DFT results

compound  system  functional  remark  Hf 4f7/2 XPS binding energy referred to the vacuum level of the surface before adsorption and calibrated to a single measured peak [eV]
amorphous HfO2 with 6.7 OH per nm²  surface Hf atom (bonded to 7 O; 2.6 Å below the adsorbate-free surface's top heavy atom) beside intact adsorbed Hf(NMe2)4, coverage 0.84 per nm²  PBEsol ΔSCF on r²SCAN+rVV10 geometries  its lab check passed, but had no case like this; one small patch, and a learned potential made the glass; its calibration, in a metal, may not carry over; at best metastable, as a reacted form is lower; a bond of the surface opens; less sure for a transition metal in a compound  20.69